SrZnAs<sub>2</sub>O<sub>7</sub> (space group P2<sub>1</sub>/c) by DFT (r2SCAN) => strongest infrared line 780 cm-1, strongest infrared line's intensity 544 km/mol, total infrared intensity 5587 km/mol, highest polar longitudinal frequency 929 cm-1